Within LDA, a sheet of PbO-type FeTe (2-layer-thick film) is found to have a magnetization M of 1.00 μB per atom. O substituting for N (site 2 of 4) in GaAl3N4 (Pm) (1 in 16) was studied in r²SCAN, where its substitution energy equals -0.29 eV. Within GGA-PBEsol, GeSi2O6 (C2) is found to have a calculated largest gap near EF of 4.488 eV and a calculated energy gap between occupied and unoccupied states of 4.488 eV. Within GGA-PBEsol, the (11-20) surface of CdMnSeTe (R3m) (4.4 Å film) (remark: not the ground state) is found to have an E_surf of 0.29 J m⁻².